Computed values

SevenNet-l3i5+D3(BJ) (machine-learned potential) gives MgS2C2O6F6 in R-3 a bulk modulus of 14 GPa.
r2SCAN+rVV10 predicts that neutral Al on the Ni site (next to 8 Al, 1 Ni and 5 Rh) in Rh-Ni-Al compound RhNiAl₂ in P4/mmm (simulation box of 24 atoms) (remark: doubtful: the average over energy may be far from the value at the Fermi level itself, and can even change the other way) has an electronic density of states near the Fermi level (within about 0.4 eV) of 0.447 states/eV per atom.
r2SCAN+SOC predicts that a sheet of ZrSnS4 in Pmn21 (2 layers) has an electron affinity of 6.26 eV.
DFT-PBEsol predicts that a N atom occupying an O lattice site (site 3 of 3) in BaRuO₄F in C2/m (on 1 of 16 sublattice sites) has a calculated maximum gap around the Fermi energy of 1.734 eV and a calculated gap between the highest occupied and lowest unoccupied levels of 0.000 eV.